Within r²SCAN, a Ga atom (bonded to 5 O; 3.46 Å from the defect) at an O vacancy holding one H (charge -1; as H on metal; the missing O was bonded to 1 Ga and 3 Zn; nearest metals Ga at 1.7 Å, Zn at 1.8 Å, Zn at 2.1 Å, Ga at 3.7 Å and In at 3.7 Å) in amorphous InGaZnO4 of low density (4.75 g/cm³) (remark: such values missed their lab check; a learned potential made the glass; it may ionize in a larger cell; metals trap two of the electrons, and in HSE06 such forms are almost never as stable as charge +1) is found to have a nuclear quadrupole coupling constant C_Q of ⁷¹Ga of -9.6 MHz and an EFG asymmetry parameter η of 0.62.